Simulation summary

Crystal; Space group; System; Method; Remark; Result; experiment
WMoS₂Te₂; Cm; -; PET-OMat-S+D3(BJ) (machine-learned potential); -; bulk modulus K 49 GPa; -
SnSiO₄ (110); C222₁; 15.3 Å thick layer; DFT (LDA); -; E_vac − E_VBM 8.78 eV; -
CoAl₆ (100); C2/m; 12.9 Å thick layer; DFT-PBE; -; surface formation energy 0.73 J/m2; -
CdHg₂S₃; Cmc2₁; -; AM05; doubtful: it includes the strain energy of another functional's geometry; E_f -0.28 eV atom⁻¹; -
TiS (112̄0); P6̄m2; 11.4 Å thick layer; DFT-PBE; -; DOS near E_F (about ±0.2 eV) 0.727 states/eV per atom; -
WMoSe2Te2; P3m1; Ti substituting for W, 1 in 4; mBJ; doubtful: the moment doesn't fit the electron count, so bands are partly filled on this k-mesh; "net spin magnetisation per cell 0.994 μB; largest single-site spin moment (m_max) 0.206 μB"; -
Nb₆SnPb; Pm3̄; indium-for-tin substitution, 1 of 4 replaced; DFT-PBEsol; -; "lattice parameter a 5.280 angstrom; doped-site bond distance d_avg, averaged over the 12 nearest neighbours 2.951 angstrom; relative change in mean atomic volume 0.030 %"; -
AlBN₂; R3m; -; rev-vdW-DF2; -; calculated electronic band gap 3.00 eV; -
Ta₂C; -; (101̄0) slab, ≈11 Å thick, Ta → Mo substitution at the outermost Ta sites; DFT-PBEsol; -; WF 3.71 eV; -
GaAlAsSb; R3m; neutral antisite aluminum on the arsenic sublattice, relative to the pure elements, supercell of 28 atoms; DFT-PBE; -; defect formation enthalpy ΔH_f 2.66 eV; -
3C-AlN (110); -; 9.3 Å thick layer; LAK; -; E_vac − E_VBM 5.87 eV; AlN (P63mc): ionisation energy = 9.5 eV (air-exposed epitaxial film, unchanged after sputter and anneal, synchrotron ARUPS)
Sn₂S₂SeTe; P3m1; antimony-for-tellurium substitution, biaxially strained by -2% in the ordered crystal's own (0001) plane, 1 out of 4; PBE+D3(BJ); -; DOS near E_F (about ±0.4 eV) 0.299 states/eV per atom; -
LiCuAg₆O₄; C2; -; DFT-PBE; -; "lattice parameter a 8.546 angstrom; b 9.753 angstrom; lattice constant c 5.846 angstrom"; -
ZrWC₂ (112̄0); P6̄m2; 9.1 Å thick layer; DFT-PBEsol; -; DOS near E_F (about ±0.2 eV) 0.616 states/eV per atom; -
beta-Lu₂Si₂O₇ (110); -; 15.9 Å thick layer; DFT-PBEsol; -; E_vac − E_VBM 6.65 eV; -
ScInN₂ (010); Pmmn; 4.6 Å thick layer; PET-MAD-S 1.6 (machine-learned potential); -; surface formation energy 1.08 J/m2; -
ilmenite-type MgSnO₃ (112̄0); R3̄; 8.0 Å thick layer; revPBE+D3(BJ); -; electron affinity 5.11 eV; -
rock-salt CaSe; Fm-3m; -; DFT-r2SCAN; -; bulk modulus K 52 GPa; bulk modulus = 51 GPa
HfZr₂TiN₄; Pmm2; neutral nitrogen vacancy (site 3 of 4), 32-atom host supercell; DFT-r2SCAN; -; DOS near E_F (about ±0.4 eV) 0.375 states/eV per atom; -
BaSrTi₂O₆; Fm3̄m; -; LDA+U; -; calculated electronic band gap 1.96 eV; Ba0.5Sr0.5TiO3 (alloy, Pm-3m): optical gap = 3.96 eV (film)
skutterudite IrSb₃; -; lead-for-antimony substitution, 1 of 24 replaced; DFT-HSE06; -; "calculated max. energy gap near E_F 0.215 eV; net spin magnetisation per cell 1 μB; largest single-site spin moment (m_max) 0.034 μB"; -
NbAsP; C2/m; tungsten-for-niobium substitution, x_W = 8.33%; DFT-PBE; -; "lattice parameter a 9.115 angstrom; b 3.333 angstrom; lattice constant c 7.728 angstrom; doped-site bond distance d_avg, averaged over the 9 nearest neighbours 2.657 angstrom; relative change in mean atomic volume -0.544 %"; -
BaRu₂P₂; I4/mmm; -; DFT-PBE; doubtful: it includes the strain energy of another functional's geometry; E_f -0.94 eV atom⁻¹; -
HfZrSnS₆; -; freestanding sheet; DFT-r2SCAN; -; E_vac − E_VBM 6.98 eV; -